Simulation summary

WSe2 in #187 was studied in r²SCAN with spin–orbit coupling (remark: The undoped crystal's own electrons and holes change the coefficient by 10 μV/K or more up to 10¹⁸ per cm³ at 900 K, and the second set's often at heavier doping and lower temperature too. Those values hang on the gap, and on giving electrons and holes the same relaxation time. r2SCAN usually makes a gap too narrow. HSE06 gives these bands a gap of 1.46 eV), where its intrinsic σ/τ at 600 K equals 0.00015 ×10¹⁸ per Ω m s and its intrinsic σ/τ at 900 K equals 0.011 ×10¹⁸ per Ω m s.